Formula  System  Functional  Remark  Passivation reaction energy (negative if exothermic) exchanging atoms with H2 molecules and Cl2 molecules (Fermi level at mid-gap of Si) [eV]  Passivation reaction energy (negative if exothermic) from HCl (Fermi level at mid-gap of Si) [eV]
regular Si-Si bond with added H and Cl near the interface of SiO2 on Si(001) (model 2)  depth in Si = 1.9 Å, relative to interface 1  HISS  one site in one model; not checked against measurements  -1.23  -0.21